Simulation summary

At the r2SCAN level, a Zn atom (with a share of the trapped electrons; neighbours O at 1.95, 2.10 and 2.12 Å; nearest metal Zn at 2.51 Å; 2.79 Å from the defect) at interstitial H (charge -1; as a hydroxyl; nearest metals Zn at 2.4 Å, Zn at 2.4 Å, Zn at 2.5 Å, Ga at 2.6 Å and Zn at 2.8 Å) in gallium zinc oxide (amorphous, 1 Ga per 5 Zn) (remark: such values missed their lab check; a learned potential made the glass; metals trap two of the electrons, and in HSE06 such forms are almost never as stable as charge +1) shows an electric quadrupole interaction constant C_Q(⁶⁷Zn) of 18.6 MHz and an asymmetry η$_{Q}$ of the quadrupole coupling tensor of 0.53.
At the HSE06 on r²SCAN geometries level, a Zn atom (bonded to 3 O; 3.15 Å from the defect) at an O vacancy (charge 0; the missing O was bonded to 2 Ga and 1 Zn; nearest metals Ga at 1.5 Å, Ga at 1.7 Å, Zn at 2.6 Å, Zn at 3.2 Å and Ga at 3.6 Å) in gallium zinc oxide (amorphous, 2 Ga per 1 Zn) (remark: such values missed their lab check; a learned potential made the glass) shows an electric quadrupole interaction constant C_Q(⁶⁷Zn) of 52.8 MHz.
According to LAK on r²SCAN geometries, a Zn atom (bonded to 4 O at 1.95 to 2.01 Å) in amorphous In-Ga-Zn oxide (In:Ga:Zn = 5:1:6) (defect-free, quenched sample 5) (remark: such values missed their lab check; a learned potential made the glass) has an electric quadrupole interaction constant C_Q(⁶⁷Zn) of 11.5 MHz.
At the LAK on r²SCAN geometries level, a Zn atom (neighbours O at 1.94, 2.06 and 2.13 Å; H at 1.61 Å; nearest metal Zn at 2.83 Å; 1.61 Å from the defect) at an O vacancy with one H 2.1 Å away (charge -1; as H on metal; the missing O was bonded to 2 Ga and 1 Zn; the metals nearest to the vacant site are Ga at 1.6 Å, Zn at 1.9 Å, Ga at 1.9 Å, Ga at 2.7 Å and Zn at 3.4 Å) in a-In–Ga–Zn–O with cation ratio In:Ga:Zn = 2:1:1 (remark: such values missed their lab check; a learned potential made the glass; it may ionize in a larger cell; metals trap two of the electrons, and in HSE06 such forms are almost never as stable as charge +1; the sign means little, as η is near 1) shows an electric quadrupole interaction constant C_Q(⁶⁷Zn) of -34.0 MHz and an asymmetry η$_{Q}$ of the quadrupole coupling tensor of 0.93.
According to HSE06 on r²SCAN geometries, a Zn atom (bonded to 4 O; 3.93 Å from the defect) at an O vacancy holding two H (charge +2; as one H on metal and a hydroxyl; the missing O was bonded to 1 Ga and 3 Zn; nearest metals Zn at 1.8 Å, Zn at 1.9 Å, Ga at 2.2 Å, Zn at 2.9 Å and Ga at 3.3 Å) in a-In–Ga–Zn–O with cation ratio In:Ga:Zn = 1:3:2 (remark: such values missed their lab check; a learned potential made the glass) has an electric quadrupole interaction constant C_Q(⁶⁷Zn) of -6.9 MHz.
According to r2SCAN, a Zn atom (bonded to 3 O and 1 H; to 4 O without the defect; 1.81 Å from the defect) at an O vacancy holding one H (charge +1; as H on metal; the missing O was bonded to 1 In and 2 Zn; nearest metals Zn at 1.9 Å, Zn at 1.9 Å, In at 2.8 Å, Ga at 3.2 Å and Ga at 3.4 Å) in a-In–Ga–Zn–O with cation ratio In:Ga:Zn = 1:1:2 (remark: such values missed their lab check; a learned potential made the glass) has an electric quadrupole interaction constant C_Q(⁶⁷Zn) of 21.9 MHz and an asymmetry η$_{Q}$ of the quadrupole coupling tensor of 0.27.
At the HSE06 on r²SCAN geometries level, a Zn atom (neighbours O at 1.93, 1.94, 1.98 and 2.43 Å; nearest metal Zn at 2.92 Å; 3.85 Å from the defect) at an O vacancy (charge +2; the missing O was bonded to 3 In and 1 Zn; nearest metals Zn at 2.1 Å, In at 2.2 Å, In at 2.4 Å, In at 2.6 Å and In at 3.5 Å) in a-In–Ga–Zn–O with cation ratio In:Ga:Zn = 2:1:3 (remark: such values missed their lab check; a learned potential made the glass; includes a lasting rearrangement of the glass) shows an electric quadrupole interaction constant C_Q(⁶⁷Zn) of 40.6 MHz and an asymmetry η$_{Q}$ of the quadrupole coupling tensor of 0.17.
At the r²SCAN with semicore states level, a Zn atom (bonded to 4 O at 1.91 to 2.02 Å) in a-In–Ga–Zn–O with cation ratio In:Ga:Zn = 3:2:1 (defect-free, melt-quenched sample 4) (remark: such values missed their lab check; a learned potential made the glass) shows an electric quadrupole interaction constant C_Q(⁶⁷Zn) of -16.8 MHz.
At the LAK on r²SCAN geometries level, a Zn atom (bonded to 4 O at 1.87 to 2.08 Å) in gallium zinc oxide (amorphous, 1 Ga per 2 Zn) (defect-free, melt-quenched sample 7) (remark: such values missed their lab check; a learned potential made the glass) shows an electric quadrupole interaction constant C_Q(⁶⁷Zn) of -30.2 MHz.
According to r2SCAN, a Zn atom (bonded to 4 O; 3.12 Å from the defect) at an O vacancy holding one H (charge +1; as H on metal; the missing O was bonded to 4 Zn; nearest metals Zn at 1.9 Å, Zn at 2.0 Å, Zn at 2.1 Å, Zn at 3.1 Å and Zn at 3.1 Å) in amorphous In-Zn oxide (In:Zn = 1:5) (remark: such values missed their lab check; a learned potential made the glass) has an electric quadrupole interaction constant C_Q(⁶⁷Zn) of 21.3 MHz and an asymmetry η$_{Q}$ of the quadrupole coupling tensor of 0.73.
At the r2SCAN level, a Zn atom (bonded to 4 O; 3.67 Å from the defect) at an O vacancy (charge +2; the missing O was bonded to 1 Ga and 3 Zn; nearest metals Zn at 2.2 Å, Ga at 2.3 Å, Zn at 2.5 Å, Zn at 2.6 Å and Ga at 3.1 Å) in a-In–Ga–Zn–O with cation ratio In:Ga:Zn = 1:3:6 (remark: such values missed their lab check; a learned potential made the glass; includes a lasting rearrangement of the glass) shows an electric quadrupole interaction constant C_Q(⁶⁷Zn) of 20.8 MHz and an asymmetry η$_{Q}$ of the quadrupole coupling tensor of 0.38.
At the r2SCAN level, a Zn atom (bonded to 4 O; 2.91 Å from the defect) at interstitial H (charge +1; as a hydroxyl; nearest metals Zn at 2.3 Å, Zn at 2.5 Å, In at 2.6 Å, In at 2.9 Å and Zn at 2.9 Å) in indium zinc oxide (amorphous, 1 In per 3 Zn) (remark: such values missed their lab check; a learned potential made the glass; includes a lasting rearrangement of the glass; the sign means little, as η is near 1) shows an electric quadrupole interaction constant C_Q(⁶⁷Zn) of -17.5 MHz and an asymmetry η$_{Q}$ of the quadrupole coupling tensor of 0.98.
According to HSE06 on r²SCAN geometries, a Zn atom (bonded to 5 O; 3.29 Å from the defect) at an O vacancy with one H 2.4 Å away (charge -1; as H on metal; the missing O was bonded to 2 Ga and 1 Zn; the metals nearest to the vacant site are Zn at 1.4 Å, Ga at 1.4 Å, Ga at 2.0 Å, Zn at 3.4 Å and Zn at 3.7 Å) in amorphous phase of InGaZnO$_{4}$ (3 K/ps quench) (remark: such values missed their lab check; a learned potential made the glass; it may ionize in a larger cell; metals trap two of the electrons, and in HSE06 such forms are almost never as stable as charge +1) has an electric quadrupole interaction constant C_Q(⁶⁷Zn) of -34.5 MHz.
According to LAK on r²SCAN geometries, a Zn atom (bonded to 4 O; 2.11 Å from the defect) at an O vacancy (charge +2; the missing O was bonded to 2 Ga and 1 Zn; nearest metals Ga at 2.0 Å, Ga at 2.1 Å, Zn at 2.1 Å, Ga at 2.2 Å and Ga at 3.2 Å) in gallium zinc oxide (amorphous, 1 Ga per 1 Zn) (remark: such values missed their lab check; a learned potential made the glass; includes a lasting rearrangement of the glass) has an electric quadrupole interaction constant C_Q(⁶⁷Zn) of -27.5 MHz.
At the LAK on r²SCAN geometries level, a Zn atom (bonded to 4 O; 2.52 Å from the defect) at interstitial H (charge -1; as a hydroxyl; nearest metals Zn at 2.5 Å, In at 2.5 Å, Zn at 2.5 Å, In at 2.9 Å and Zn at 3.1 Å) in indium zinc oxide (amorphous, 2 In per 1 Zn) (remark: such values missed their lab check; a learned potential made the glass; it may ionize in a larger cell; metals trap two of the electrons, and in HSE06 such forms are almost never as stable as charge +1) shows an electric quadrupole interaction constant C_Q(⁶⁷Zn) of -27.6 MHz.
At the r2SCAN level, a Zn atom (neighbours O at 1.97, 2.01 and 2.01 Å; H at 1.65 Å; nearest metal Zn at 2.57 Å; 1.65 Å from the defect) at an O vacancy holding one H (charge +1; as H on metal; the missing O was bonded to 1 In and 2 Zn; nearest metals Zn at 1.7 Å, Zn at 1.7 Å, Zn at 2.8 Å, In at 3.0 Å and In at 3.3 Å) in amorphous In-Ga-Zn oxide (In:Ga:Zn = 1:1:4) (remark: such values missed their lab check; a learned potential made the glass; includes a lasting rearrangement of the glass) shows an electric quadrupole interaction constant C_Q(⁶⁷Zn) of 19.8 MHz and an asymmetry η$_{Q}$ of the quadrupole coupling tensor of 0.43.
At the HSE06 on r²SCAN geometries level, a Zn atom (bonded to 4 O; 3.55 Å from the defect) at an O vacancy (charge 0; the missing O was bonded to 3 Ga; nearest metals Ga at 1.5 Å, Ga at 1.6 Å, Ga at 2.2 Å, Ga at 3.1 Å and Zn at 3.5 Å) in amorphous Ga-Zn oxide (Ga:Zn = 5:1) (remark: such values missed their lab check; a learned potential made the glass) shows an electric quadrupole interaction constant C_Q(⁶⁷Zn) of -28.1 MHz.
At the HSE06 on r²SCAN geometries level, a Zn atom (bonded to 4 O; 3.83 Å from the defect) at interstitial H (charge -1; as H on metal; nearest metals Ga at 1.7 Å, In at 2.1 Å, Zn at 3.5 Å, Ga at 3.6 Å and Ga at 3.8 Å) in amorphous In-Ga-Zn oxide (In:Ga:Zn = 1:2:1) (remark: such values missed their lab check; a learned potential made the glass; usually not the lowest form at this charge; includes a lasting rearrangement of the glass) shows an electric quadrupole interaction constant C_Q(⁶⁷Zn) of 27.4 MHz.
According to LAK on r²SCAN geometries, a Zn atom (bonded to 4 O at 1.88 to 2.10 Å) in amorphous In-Zn oxide (In:Zn = 1:1) (defect-free, quenched sample 7) (remark: such values missed their lab check; a learned potential made the glass) has an electric quadrupole interaction constant C_Q(⁶⁷Zn) of -22.2 MHz.
According to r²SCAN with semicore states, a Zn atom (bonded to 4 O at 1.90 to 2.04 Å) in indium zinc oxide (amorphous, 1 In per 2 Zn) (defect-free, melt-quenched sample 4) (remark: such values missed their lab check; a learned potential made the glass; the sign means little, as η is near 1) has an electric quadrupole interaction constant C_Q(⁶⁷Zn) of -13.0 MHz.
According to r²SCAN with semicore states, a Zn atom (bonded to 5 O at 2.00 to 2.17 Å) in a-In–Ga–Zn–O with cation ratio In:Ga:Zn = 5:1:3 (defect-free, melt-quenched sample 6) (remark: such values missed their lab check; a learned potential made the glass) has an electric quadrupole interaction constant C_Q(⁶⁷Zn) of -12.3 MHz.
At the HSE06 on r²SCAN geometries level, a Zn atom (bonded to 5 O; 3.74 Å from the defect) at an O vacancy (charge 0; the missing O was bonded to 4 In; nearest metals In at 2.0 Å, In at 2.1 Å, In at 2.2 Å, In at 2.6 Å and Ga at 3.5 Å) in a-In–Ga–Zn–O with cation ratio In:Ga:Zn = 3:1:2 (remark: such values missed their lab check; a learned potential made the glass; includes a lasting rearrangement of the glass) shows an electric quadrupole interaction constant C_Q(⁶⁷Zn) of 17.6 MHz.
At the HSE06 on r²SCAN geometries level, a Zn atom (neighbours O at 1.92, 1.92 and 1.93 Å; H at 1.67 Å; nearest metal Zn at 2.62 Å; 1.67 Å from the defect) at an O vacancy holding two H (charge +2; as one H on metal and a hydroxyl; the missing O was bonded to 1 In, 1 Ga and 2 Zn; nearest metals Zn at 1.9 Å, Zn at 2.0 Å, Ga at 2.2 Å, In at 2.4 Å and Ga at 3.5 Å) in a-In–Ga–Zn–O with cation ratio In:Ga:Zn = 1:4:1 (remark: such values missed their lab check; a learned potential made the glass; the structure isn't a minimum in HSE06) shows an electric quadrupole interaction constant C_Q(⁶⁷Zn) of 10.4 MHz and an asymmetry η$_{Q}$ of the quadrupole coupling tensor of 0.71.